In2BiAs (space group I-42d, no. 122), (102)-oriented surface
functional: the study of adsorption in HSE06 (starting from r²SCAN's structures)
remark: at this coverage
adsorption energy of H by HSE06: 0.59 eV

HgO2 (space group C2/m), (11-1) surface
functional: the study of adsorption in HSE06 (starting from r²SCAN's structures)
adsorption energy of H by HSE06: -1.94 eV

Hf4BN2 (space group R-3m, no. 166), (10-17)-oriented surface
functional: the study of adsorption in HSE06 (starting from r²SCAN's structures)
adsorption energy of H by HSE06: -1.63 eV

Al2SiTe (space group I-42d, no. 122), (110)-oriented surface
functional: the study of adsorption in HSE06 (starting from r²SCAN's structures)
adsorption energy of H by HSE06: -0.14 eV

chalcopyrite ZnSiAs2, (110)-oriented surface
functional: the study of adsorption in HSE06 (starting from r²SCAN+rVV10's structures)
adsorption energy of H by HSE06: -0.10 eV

ZrTiN2 (space group R-3m, no. 166), (10-14)-oriented surface
functional: the study of adsorption in HSE06 (starting from r²SCAN's structures)
adsorption energy of H by HSE06: -0.19 eV
adsorption energy of S by HSE06: -1.50 eV
adsorption energy of H less that of S by HSE06: 1.31 eV

YHf2N3 (space group P-3m1), (10-12) surface
functional: the study of adsorption in HSE06 (starting from r²SCAN's structures)
adsorption energy of H by HSE06: -0.60 eV

defect chalcopyrite HgIn2Te4 (space group I-4), (110) surface
functional: the study of adsorption in HSE06 (starting from r²SCAN's structures)
remark: at this coverage
adsorption energy of H by HSE06: 0.78 eV

Ag4HgGe2S7 (space group Cc), (010) surface
functional: the study of adsorption in HSE06 (starting from r²SCAN+rVV10's structures)
adsorption energy of H by HSE06: -0.44 eV

MgZr4C3 (space group R-3m, no. 166), (0001)-oriented surface
functional: the study of adsorption in HSE06 (starting from r²SCAN's structures)
adsorption energy of H by HSE06: -1.51 eV
adsorption energy of S by HSE06: -3.99 eV
adsorption energy of H less that of S by HSE06: 2.48 eV

Ba3V2O8 (space group R-3m, no. 166), (0001)-oriented surface
functional: the study of adsorption in HSE06 (starting from r²SCAN's structures)
adsorption energy of H by HSE06: 0.68 eV

MgTi3N (space group Pm-3m, no. 221), (100)-oriented surface
functional: the study of adsorption in HSE06 (starting from r²SCAN's structures)
adsorption energy of H by HSE06: -0.95 eV

CrVMoO7 (space group P-1, no. 2), (010)-oriented surface
functional: the study of adsorption in HSE06 (starting from r²SCAN's structures)
adsorption energy of H by HSE06: -0.52 eV

KCuZrS3 (space group Cmcm, no. 63), (130)-oriented surface
functional: the study of adsorption in HSE06 (starting from r²SCAN+rVV10's structures)
adsorption energy of H by HSE06: 0.71 eV

Chevrel phase LiMo6Se8, (10-11)-oriented surface
functional: the study of adsorption in HSE06 (starting from r²SCAN's structures)
adsorption energy of H by HSE06: -0.03 eV
adsorption energy of OH by HSE06: 0.356 eV
adsorption energy of H less that of OH by HSE06: -0.39 eV

chalcopyrite CuGaTe2 (space group I-42d), (110) surface
functional: the study of adsorption in HSE06 (starting from r²SCAN's structures)
remark: at this coverage
adsorption energy of H by HSE06: 0.68 eV